| compound | symmetry | case | method | result |
|---|---|---|---|---|
| B2 VRu | - | under an applied pressure of 12 GPa | SCAN | density of states within about 0.2 eV of the Fermi level 1.412 states/eV per atom; mean Fermi velocity 3.532 10⁵ m/s |
| FePbGe | Ima2 | - | DFT-r2SCAN | net magnetic moment 0.85 μB per atom |